Compound; System; Functional; Remark; 200 °C forward rate constant, log10(k/s⁻¹); 300 °C forward rate constant, log10(k/s⁻¹); 400 °C forward rate constant, log10(k/s⁻¹)
CH2N* dissociating to CH2* + N* on Al/Cu-terminated θ-CuAl2(101); -; harmonic transition-state theory on optB88-vdW//rev-vdW-DF2; the same calculation in rev-vdW-DF2 missed its lab check on barriers; 0.6; 2.9; 4.5
CH3CH(CH3)OH* → CH3CH(CH3)O* + H* on Ru(0001) already carrying 5.9 × 10¹⁴ CH3/cm²; supercell area of 1.02 nm²; harmonic transition-state theory on RPBE//rev-vdW-DF2; "may be too fast, as any rise to the separated fragments isn't counted; the reactant is unbound in this method, so this means little"; 7.1; 8.0; 8.7
transfer of one oxygen atom from N2O* to the surface, leaving N2*, on Mo(110) initially covered with 2.3 EtCp groups/nm²; supercell area of 1.75 nm²; harmonic transition-state theory on optB88-vdW//rev-vdW-DF2; "the same calculation in rev-vdW-DF2 missed its lab check on clean surfaces' barriers; an adsorbed state may be short-lived; it may split as it lands"; 13.0; 13.0; 13.0
HCHO* → CH2* + O* on Ir(111) already carrying 2.9 × 10¹⁴ PF3/cm²; supercell area of 1.03 nm²; harmonic transition-state theory on rev-vdW-DF2; this method missed its lab check on clean surfaces' barriers; 2.8; 4.7; 6.0